Simulation summary

Q: What does PBEsol give for Ba1 Ca1 In2 O2 Sr4 (space group I4/mmm, No. 139) (+2.25% shear deformation between [001] and [100])?
A: The lowest ω_opt(Γ) (< 0 if imaginary) is 13.01 1/cm.

Q: What does HSE06 give for Ga1 Ge1 Te1 (space group C2/m, No. 12)?
A: The computed E_gap is 0.90 eV.

Q: What does PBEsol give for Hg1 S3 Te1 Zn3 (space group Cm, No. 8) (remark: doubtful: the gap is so narrow that the bands may be inverted)?
A: The direction-averaged hole mass mh (harmonic mean) is 0.195 m₀.

Task: estimate the DD-r2SCANH result for NaLi3S2 (space group P-4m2).
Answer: computed E_gap 5.50 eV